Calculated properties

PET-OMat-S (machine-learned potential) gives orthorhombic ZrVZn (Imma) (remark: doubtful: the cell and its end members may not have kept one structure) a ΔE_mix vs. Fd-3m ZrV2 and Fd-3m ZrZn2 of 32.82 meV atom⁻¹.